{"formula": "alpha-gallia", "sg": "R3̄c", "case": "Sb_Ga center, direction-averaged, q = +2, n_def = 1e20 cm⁻³, carrier-phonon scattering not included", "xc": "PBEsol (partly with r2SCAN force constants) + T-matrix and Boltzmann transport", "remark": "the same calculation in r2SCAN missed its lab check on dopants that give free carriers; the defect's scattering is probably a little low", "phonon thermal conductivity at 300 K with mean free paths limited to 20 nm by boundary scattering [W/mK]": 5.39, "phonon thermal conductivity at 300 K with mean free paths limited to 100 nm by boundary scattering [W/mK]": 8.22, "phonon thermal conductivity at 300 K with mean free paths limited to 1000 nm by boundary scattering [W/mK]": 12.0}
{"formula": "4H-carborundum", "sg": "P6₃mc", "case": "Co_C center, 4H polytype, Co displaced from the quasi-cubic C site into a vacancy-interstitial-like configuration, q = +1, defect density 1e20 cm^-3, without phonon-carrier scattering", "xc": "PBEsol (partly with r2SCAN force constants) + T-matrix and Boltzmann transport", "remark": "the same calculation in r2SCAN missed its lab check on dopants that give free carriers; the defect's scattering is probably a little low; from a small supercell, whose images affect the defect strongly; rough, as a distortion around the defect is nearly unstable", "in-plane (⊥ c) lattice thermal conductivity at 300 K [W/mK]": 119, "κ_ph(300 K) along c [W/mK]": 118}
{"formula": "aluminium nitride", "case": "Asᵢ center, direction-averaged, q = -1, n_def = 1e20 cm⁻³, carrier-phonon scattering not included", "xc": "HSE06 (partly with r2SCAN force constants) + T-matrix and Boltzmann transport", "remark": "the same calculation in r2SCAN missed its lab check on dopants that give free carriers; the defect's scattering is probably a little low; rough, as a distortion around the defect is nearly unstable", "phonon thermal conductivity at 300 K with mean free paths limited to 20 nm by boundary scattering [W/mK]": 23.5, "phonon thermal conductivity at 300 K with mean free paths limited to 100 nm by boundary scattering [W/mK]": 40.6, "phonon thermal conductivity at 300 K with mean free paths limited to 1000 nm by boundary scattering [W/mK]": 53.2}
{"formula": "alpha-aluminium oxide", "sg": "R3̄c", "case": "Pb_Al center, direction-averaged, q = +1, n_def = 1e20 cm⁻³, carrier-phonon scattering not included", "xc": "PBEsol (partly with r2SCAN force constants) + T-matrix and Boltzmann transport", "remark": "the same calculation in r2SCAN missed its lab check on dopants that give free carriers; the defect's scattering is probably a little low; may not be converged in the phonon mesh", "phonon thermal conductivity at 300 K with mean free paths limited to 20 nm by boundary scattering [W/mK]": 10.5, "phonon thermal conductivity at 300 K with mean free paths limited to 100 nm by boundary scattering [W/mK]": 15.4, "phonon thermal conductivity at 300 K with mean free paths limited to 1000 nm by boundary scattering [W/mK]": 20.5}
{"formula": "β-trisilicon tetranitride", "case": "Be_Si center, direction-averaged, q = -2, n_def = 1e20 cm⁻³, carrier-phonon scattering not included", "xc": "r2SCAN + T-matrix and Boltzmann transport", "remark": "this method missed its lab check on dopants that give free carriers; the change in the bonds probably reaches beyond the atoms calculated; this method makes the pure crystal's conductivity far too high", "lattice thermal conductivity at 300 K with defect scattering from the mass difference only [W/mK]": 179}
{"formula": "zinc-blende GaAs", "sg": "F-43m", "case": "Pt on Ga's site, charge -1, no free-carrier scattering, 1e20 defects/cm³", "xc": "r2SCAN + T-matrix and Boltzmann transport", "remark": "this method missed its lab check on dopants that give free carriers; rough, as its electronic state depends on the k-points; sensitive to a small gap between the defect's levels", "lattice thermal conductivity at 300 K with defect scattering from the mass difference only [W/mK]": 25.8}
{"formula": "magnesia", "case": "Sr_Mg center, N_defect = 1E+20 cm-3, zero defect charge", "xc": "PBEsol (partly with r2SCAN force constants) + T-matrix and Boltzmann transport", "remark": "the same calculation in r2SCAN missed its lab check", "lattice thermal conductivity at 300 K with defect scattering from the mass difference only [W/mK]": 44.9, "phonon thermal conductivity at 300 K with defect-induced force-constant changes but no mass difference [W/mK]": 43.1}
{"formula": "boron nitride", "sg": "F4̄3m", "case": "H_N center, net charge -2, off-centre H in the optimised geometry, akin to an interstitial with an adjacent vacancy, scattering by mobile carriers omitted", "xc": "r2SCAN + T-matrix and Boltzmann transport", "remark": "this method missed its lab check on dopants that give free carriers; the defect's scattering is probably a little low", "k_L (300 K, defect conc. 1e17 cm⁻³) [W/mK]": 813, "phonon thermal conductivity at 300 K and a defect density of 1 × 10¹⁸ cm⁻³ [W/mK]": 798, "lattice heat conductivity for 1 × 10¹⁹ defects per cubic centimeter at 300 K [W/mK]": 683, "phononic thermal conductivity at 300 K with 1 × 10²⁰ defects per cubic centimeter [W/mK]": 358, "κ_ph (T = 300 K, n_def = 1 × 10²¹ cm⁻³) [W/mK]": 122}
{"formula": "elemental silicon", "case": "Nb_Si center, q = -1, 2S = 2, no scattering by free electrons or holes", "xc": "HSE06 (partly with r2SCAN force constants) + T-matrix and Boltzmann transport", "remark": "the same calculation in r2SCAN missed its lab check on dopants that give free carriers; leaves out scattering by the defect's spin or reorientation; from a small supercell, whose images affect the defect strongly", "k_L (300 K, defect conc. 1e17 cm⁻³) [W/mK]": 173, "phonon thermal conductivity at 300 K and a defect density of 1 × 10¹⁸ cm⁻³ [W/mK]": 165, "lattice heat conductivity for 1 × 10¹⁹ defects per cubic centimeter at 300 K [W/mK]": 134, "phononic thermal conductivity at 300 K with 1 × 10²⁰ defects per cubic centimeter [W/mK]": 70.7}
{"formula": "indium(III) phosphide", "case": "vacancy on the P sublattice, defect charge +3, concentration 1e20 cm⁻³, carrier-phonon scattering not included", "xc": "r2SCAN + T-matrix and Boltzmann transport", "remark": "this method missed its lab check on dopants that give free carriers; the defect's scattering is probably a little low; a lower structure may have been missed; this charge state may not be the stable one", "phonon thermal conductivity at 300 K with mean free paths limited to 20 nm by boundary scattering [W/mK]": 3.11, "phonon thermal conductivity at 300 K with mean free paths limited to 100 nm by boundary scattering [W/mK]": 5.66, "phonon thermal conductivity at 300 K with mean free paths limited to 1000 nm by boundary scattering [W/mK]": 9.01}
{"formula": "bixbyite In2O3", "sg": "Ia-3", "case": "N on O's site, neutral, 1 unpaired electron, 1e20 defects/cm³", "xc": "HSE06 (partly with r2SCAN force constants) + T-matrix and Boltzmann transport", "remark": "the same calculation in r2SCAN missed its lab check; leaves out scattering by the defect's spin or reorientation", "phonon thermal conductivity at 300 K with mean free paths limited to 20 nm by boundary scattering [W/mK]": 3.69, "phonon thermal conductivity at 300 K with mean free paths limited to 100 nm by boundary scattering [W/mK]": 6.00, "phonon thermal conductivity at 300 K with mean free paths limited to 1000 nm by boundary scattering [W/mK]": 9.83}
{"formula": "IGZO", "sg": "R3m", "case": "Fe_In center, ordered structure, charge state +2, 3 unpaired electrons, phonon-carrier scattering neglected, defect concentration 1×10²⁰ cm⁻³, directionally averaged", "xc": "r2SCAN + T-matrix and Boltzmann transport", "remark": "this method missed its lab check on dopants that give free carriers; the defect's scattering is probably a little low; leaves out scattering by the defect's spin or reorientation; the change in the bonds probably reaches beyond the atoms calculated; the real, disordered material conducts heat much less well", "phonon thermal conductivity at 300 K with defect-induced force-constant changes but no mass difference [W/mK]": 20.5}
{"formula": "cubic diamond (carbon)", "case": "Hᵢ center, defect charge -1, concentration 1e20 cm⁻³, carrier-phonon scattering not included", "xc": "r2SCAN + T-matrix and Boltzmann transport", "remark": "this method missed its lab check on dopants that give free carriers", "phonon thermal conductivity at 300 K with mean free paths limited to 20 nm by boundary scattering [W/mK]": 68.6, "phonon thermal conductivity at 300 K with mean free paths limited to 100 nm by boundary scattering [W/mK]": 216, "phonon thermal conductivity at 300 K with mean free paths limited to 1000 nm by boundary scattering [W/mK]": 551}
{"formula": "gallium(III) nitride", "case": "Br_N center, direction-averaged, q = +2, n_def = 1e20 cm⁻³, carrier-phonon scattering not included", "xc": "r2SCAN + T-matrix and Boltzmann transport", "remark": "this method missed its lab check on dopants that give free carriers; the defect's scattering is probably a little low", "phonon thermal conductivity at 300 K with defect-induced force-constant changes but no mass difference [W/mK]": 125}
{"formula": "monoclinic hafnium dioxide", "sg": "P2₁/c", "case": "vacancy on the O sublattice, orientation average for 1×10²⁰ neutral defects per cm³ on 3-coordinated O sites", "xc": "HSE06 (partly with r2SCAN force constants) + T-matrix and Boltzmann transport", "remark": "the same calculation in r2SCAN missed its lab check; the host's anharmonic force constants fit less well than usual; a lower structure may have been missed; this charge state may not be the stable one", "phonon thermal conductivity at 300 K with mean free paths limited to 20 nm by boundary scattering [W/mK]": 4.97, "phonon thermal conductivity at 300 K with mean free paths limited to 100 nm by boundary scattering [W/mK]": 7.48, "phonon thermal conductivity at 300 K with mean free paths limited to 1000 nm by boundary scattering [W/mK]": 10.3}
{"formula": "zinc(II) oxide", "case": "Sb_Zn center, direction-averaged, q = +3, n_def = 1e20 cm⁻³, carrier-phonon scattering not included", "xc": "r2SCAN + T-matrix and Boltzmann transport", "remark": "this method missed its lab check on dopants that give free carriers; the change in the bonds probably reaches beyond the atoms calculated", "lattice thermal conductivity at 300 K with defect scattering from the mass difference only [W/mK]": 39.9}
{"formula": "monoclinic zirconium oxide", "case": "Sn_Zr center, defect charge q = 0, orientation-averaged", "xc": "r2SCAN + T-matrix and Boltzmann transport", "remark": "this method missed its lab check; the host's anharmonic force constants fit less well than usual", "k_L (300 K, defect conc. 1e17 cm⁻³) [W/mK]": 10.8, "phonon thermal conductivity at 300 K and a defect density of 1 × 10¹⁸ cm⁻³ [W/mK]": 10.8, "lattice heat conductivity for 1 × 10¹⁹ defects per cubic centimeter at 300 K [W/mK]": 10.7, "phononic thermal conductivity at 300 K with 1 × 10²⁰ defects per cubic centimeter [W/mK]": 9.85, "κ_ph (T = 300 K, n_def = 1 × 10²¹ cm⁻³) [W/mK]": 6.88}